First-principles data

When O2Ti (anatase, I41/amd) is measured, the ionisation energy is 7.3 eV (valence band maximum relative to vacuum).
Q: What does DFT-r2SCAN give for the (100) baddeleyite-type O2Ti surface (P2_1/c, #14) (14.1 Å thick film)?
A: The E_vac − E_VBM is 7.92 eV.

Q: What does DFT-r2SCAN give for a neutral Pt monovacancy in Pt2Si3 (P6_3/mmc, #194) (30-site supercell, μ_Pt at the Pt-rich limit)?
A: The formation enthalpy is 2.54 eV.

Task: estimate the DFT-PBEsol result for an In substitutional on Mo in ordered W0.5Mo0.5S0.5Te1.5 (P3m1, #156) (on 1 of 4 sublattice sites) (remark: doubtful: the moment doesn't fit the electron count, so bands are partly filled on this k-mesh).
Answer: theoretical E_gap (HOMO-LUMO) 0.000 eV

Task: estimate the rigid-ion Morse (force field) result for the (0001) ilmenite-type MgO3Sn surface (R-3, #148) (18.8 Å thick film).
Answer: specific surface energy 0.98 J m-2

Task: estimate the DFT-PBEsol result for the (100) C38-type AlGeMn surface (5.8 Å thick film).
Answer: magnetic moment 0.75 μB/atom

Q: What does r2SCAN+D4 give for the (100) AlCu3 surface (Pmmn, #59) (8.3 Å thick film) (remark: doubtful: it includes the strain energy of another functional's geometry)?
A: The specific surface energy is 1.77 J m-2.

Task: estimate the DFT-PBE result for Li2ScInO4 (I-4m2).
Answer: electron band mass 0.43 m0

Q: What does DFT-PBEsol give for BaSr2Ti3O9 (P4/mmm)?
A: The a-axis length is 3.926 Å and the c lattice constant is 11.78 Å.